First-principles data

formula, symmetry, system, functional, remark, result, measured
BaPdZn2, Cmcm, "(001) surface plane, 11.3 Å film", r2SCAN, -, surface energy 0.74 J/m2, -
CoTl2GeO6, R3, "silicon at the thallium position (site 2 of 2), 1 in 8", r2SCAN, -, lattice constant a 5.366 Å; lattice constant c 13.37 Å; mean distance from the doped site to its 3 nearest neighbours 1.767 Å; change in volume per atom -2.352 %, -
NbCoTe2, P3m1, "sheet, 2 layers", TM, doubtful, work function 4.78 eV, -
LaCuAlSi2, I-4m2, "neutral aluminum monovacancy, 25-atom cell", PBEsol, -, density of states within about 0.4 eV of the Fermi level 0.429 states/eV per atom, -
Nb6Mo5Rh, C2/m, "neutral molybdenum monovacancy (site 3 of 3), 24-atom cell", MGGAC, -, density of states within about 0.4 eV of the Fermi level 0.651 states/eV per atom, -
In8P5Sb3, Pm, -, PBEsol, -, calculated gap between filled and empty levels 0.000 eV, -
6H-barium ruthenium trioxide, P6_3/mmc, "iron at the ruthenium position (site 2 of 2), 1 in 6", r2SCAN, -, density of states within about 0.4 eV of the Fermi level 0.314 states/eV per atom; spin polarisation near the Fermi level -18.90 %; net spin moment of the cell 8.006 μB; largest spin moment on one atom 3.786 μB, -
Co3Cu, P3m1, -, r2SCAN, doubtful: it includes the strain energy of another functional's geometry, energy of formation 0.04 eV/atom, -
TaTiPtAl3, P6_3mc, -, PET-OMat-S (machine-learned potential), -, energy of formation -0.62 eV/atom, -
FeRu3P4, C2, -, PBEsol, -, bulk modulus 221 GPa, -
Ta2Mo, I4/mmm, "(110) surface plane, 6.8 Å film", EAM (force field), -, surface energy 2.07 J/m2, -
CoPt4Ni3Si8, Pm, "Zn substituting for Pt (site 1 of 4), 1 in 8", HSE06, -, density of states within about 0.4 eV of the Fermi level 0.202 states/eV per atom, -
Y2PdAs2, P6_3mc, "(11-20) surface plane, 6.4 Å film", PBEsol, -, ionization energy 4.01 eV, -
Nb4AlB, P4/mcc, -, r2SCAN, -, lattice constant a 6.058 Å; lattice constant c 5.085 Å; density 7.288 g/cm³; mean distance to the nearest neighbour 2.457 Å; shortest distance between two atoms 2.440 Å, -
titanium(II) selenide, P-6m2, -, SevenNet-l3i5 (machine-learned potential), -, energy of formation -1.12 eV/atom, "TiSe (phase not stated): formation enthalpy -222 kJ/mol (298.15 K, provisional value, uncertainty 42 kJ/mol, phase homogeneity range uncertain, calorimetry)"
MgCd3S2Se2, R3m, -, HSE03, -, calculated band gap 1.65 eV, -